| formula | case | functional | remark | net Ni growth per cycle at 400 °C [atoms/nm²] |
|---|---|---|---|---|
| ALD cycle of NiCp(NO) then NH$_{3}$ depositing Ni thermally on Ni(111) | doses: 10 Pa for 2 s then 100 Pa for 10 s, with 5 s purges | a mean-field microkinetic model on RPBE//rev-vdW-DF2 (worse than guessing on published processes) | this model missed its lab check; the model has no sink for the precursor's carbon, so any that stays limits growth; saturation is unsure, as dense layers rebuild the surface; no growth of Ni, with solid C favoured; that may be false, as this functional puts deposition too far uphill; the precursor alone deposits more if its residues can form a compound | 0.11 |